Crystal, Symmetry, System, Functional, Remark, Computed band-gap energy [eV], experiment
ordered HfSb0.5As0.25P0.25, -, "(11-20)-oriented film, ≈8 Å thick, P → Bi substitution at the outermost P sites", vdW-DF3-opt2, -, 0.00, -
Ge2Si5(100) surface, "C2/m, No. 12", 15.7 Å thick hydrogen-passivated film, MVS, -, 1.23, -
ordered Ga0.2In0.8P0.4Sb0.6, "Cm, No. 8", -, WC, -, 0.00, -
Ti2Mo2Ru, I4/mmm, "(110) surface, 8.7 Å film", rMS-RPBEl, -, 0.00, -
Ra2AsI(11-20) surface, "R-3m, No. 166", 4.9 Å thick, HISS, -, 1.66, -
Nb5Mo4, I4/mmm, "(101) surface, 12.1 Å film", r²SCAN, -, 0.00, -
RuCu5, "C2/m, No. 12", -, optB88-vdW, -, 0.00, -
ordered LaPtSb0.5P0.5(11-20) surface, "P3m1, No. 156", 6.6 Å thick, HSE06, -, 0.37, -
HfNiGa(10-10) surface, "P-62m, No. 189", 11.8 Å thick, SG4, -, 0.00, -
CuGe2P3, Cc, "(010) surface, 11.3 Å film", WC, -, 0.00, bulk CuGe2P3 (phase not stated): band gap = 0.9 eV (298 K)
Y2ScGe2(100) surface, "P4/mbm, No. 127", 3.6 Å thick, HSE06, -, 0.00, -
Pt8Pd, "I4/mmm, No. 139", -, HSEsol, -, 0.00, -
Hf4RuRh3(100) surface, "I4/mmm, No. 139", 6.8 Å thick, HISS, -, 0.00, -
K2NaCdF6(100) surface, "I4/m, No. 87", 9.0 Å thick, HISS, -, 0.00, -
Ba2PtNi, "R3m, No. 160", -, LDA, -, 0.00, -
YCu4Al2, I4/mmm, "(101) surface, 7.9 Å film", HISS, -, 0.00, -
potassium chromium disulfide(10-10) surface, "P-3m1, No. 164", 12.4 Å thick, SCAN+rVV10, -, 1.36, -
RuIr4Co3, P4/mmm, "(110) surface, 7.5 Å film", r²SCAN, doubtful, 0.00, -
Ni6SnTeSe(100) surface, "I4mm, No. 107", 5.6 Å thick, HSE06, -, 0.00, -
LuLi5, "C2/m, No. 12", -, SOGGA, -, 0.00, -
AgHgS, "C2/m, No. 12", -, HSE06, -, 1.92, -
CaCoF4, I41/a, -, r²SCAN+rVV10, -, 2.67, -
SrRu2Ge2(010) surface, "Fddd, No. 70", 7.8 Å thick, rMS-RPBEl, -, 0.00, -
MnNi5, -, "(10-10)-oriented film, t_film ≈ 7 Å, surface ∥ parent {11-20}_hex, Co replacing the outermost Ni", HSE06, -, 0.00, -